Compound; System; Method; Remark; Initial-state oxygen 1s core-electron binding energy minus its mean value in the film without defects [eV]; O 1s binding energy shift without final-state effects, relative to the same atom in the absence of the defect [eV]
amorphous oxide of In and Ga in the atomic ratio 1:5; "O atom (bonded to 1 In and 2 Ga; 2.77 Å from the defect) at an O vacancy holding one H (charge -1; as H on metal; the missing O was bonded to 3 Ga; nearest metals Ga at 1.9 Å, Ga at 2.1 Å, Ga at 2.2 Å, Ga at 3.2 Å and Ga at 3.3 Å)"; r2SCAN meta-GGA; "not checked against measurements; a learned potential made the glass; metals trap two of the electrons, and in HSE06 such forms are almost never as stable as charge +1; without the cell's charged background, about 0.2 eV higher per unit of positive charge; with the core hole its sign may differ"; -0.08; -0.36
amorphous oxide of In and Ga in the atomic ratio 1:1; "O atom (bonded to 3 Ga; 2.11 Å from the defect) at interstitial H (charge +1; as a hydroxyl; nearest metals Ga at 2.5 Å, In at 2.6 Å, In at 2.9 Å, Ga at 3.1 Å and Ga at 3.2 Å)"; r2SCAN meta-GGA; "not checked against measurements; a learned potential made the glass; without the cell's charged background, about 0.2 eV higher per unit of positive charge; with the core hole its sign may differ"; -0.10; 0.09
a-InGaZnO4 (cooling rate 3 K/ps); "O atom (bonded to 1 In, 1 Ga and 1 Zn; 2.54 Å from the defect) at interstitial H (charge +1; as a hydroxyl; nearest metals Ga at 2.2 Å, Zn at 2.4 Å, Zn at 2.4 Å, Zn at 2.5 Å and In at 2.7 Å)"; r2SCAN meta-GGA; "not checked against measurements; a learned potential made the glass; without the cell's charged background, about 0.2 eV higher per unit of positive charge; with the core hole its sign may differ"; -0.24; 0.05
amorphous oxide of Ga and Zn in the atomic ratio 2:1; "O atom (bonded to 2 Ga; to 2 Ga and 1 Zn without the defect; 1.60 Å from the defect) at interstitial H (charge +1; as a hydroxyl; nearest metals Ga at 2.3 Å, Ga at 2.5 Å, Ga at 2.5 Å, Ga at 2.7 Å and Zn at 2.8 Å)"; r2SCAN meta-GGA; "not checked against measurements; a learned potential made the glass; includes a lasting rearrangement of the glass; without the cell's charged background, about 0.2 eV higher per unit of positive charge; with the core hole its sign may differ"; 0.00; -0.12
amorphous oxide of Ga and Zn in the atomic ratio 1:1; "O atom (bonded to 1 Ga and 3 Zn; 3.50 Å from the defect) at an O vacancy (charge +2; the missing O was bonded to 2 Ga and 1 Zn; nearest metals Ga at 2.0 Å, Ga at 2.1 Å, Zn at 2.5 Å, Ga at 3.3 Å and Ga at 3.4 Å)"; r2SCAN meta-GGA; "not checked against measurements; a learned potential made the glass; without the cell's charged background, about 0.2 eV higher per unit of positive charge; with the core hole its sign may differ"; 0.94; 0.36
amorphous oxide with a metal composition of In:Ga:Zn = 4:1:1; "O atom (bonded to 2 In and 1 Ga; 2.85 Å from the defect) at an O vacancy holding one H (charge +1; as H on metal; the missing O was bonded to 3 In; nearest metals In at 2.1 Å, In at 2.2 Å, In at 2.9 Å, In at 3.7 Å and In at 3.7 Å)"; r2SCAN meta-GGA; "not checked against measurements; a learned potential made the glass; without the cell's charged background, about 0.2 eV higher per unit of positive charge; with the core hole its sign may differ"; 0.24; -0.11
amorphous oxide with a metal composition of In:Ga:Zn = 1:1:4; "O atom (bonded to 3 Zn; to 1 In and 3 Zn without the defect; 3.40 Å from the defect) at an O vacancy with one H 3.6 Å away (charge -1; as H on metal; the missing O was bonded to 2 In and 2 Zn; the metals nearest to the vacant site are In at 1.8 Å, In at 2.1 Å, Zn at 2.3 Å, Zn at 2.4 Å and In at 3.5 Å)"; r2SCAN meta-GGA; "not checked against measurements; a learned potential made the glass; it may ionize in a larger cell; metals trap two of the electrons, and in HSE06 such forms are almost never as stable as charge +1; without the cell's charged background, about 0.2 eV higher per unit of positive charge; with the core hole its sign may differ"; -0.68; -0.54
amorphous oxide with a metal composition of In:Ga:Zn = 2:3:1; "O atom (bonded to 1 In and 2 Ga; 2.69 Å from the defect) at an O vacancy with one H 3.0 Å away (charge -1; as H on metal; the missing O was bonded to 2 Ga and 1 Zn; the metals nearest to the vacant site are Zn at 1.8 Å, In at 2.0 Å, In at 2.5 Å, Ga at 3.3 Å and Ga at 3.5 Å)"; r2SCAN meta-GGA; "not checked against measurements; a learned potential made the glass; metals trap two of the electrons, and in HSE06 such forms are almost never as stable as charge +1; includes a lasting rearrangement of the glass; without the cell's charged background, about 0.2 eV higher per unit of positive charge; with the core hole its sign may differ"; 0.56; 0.36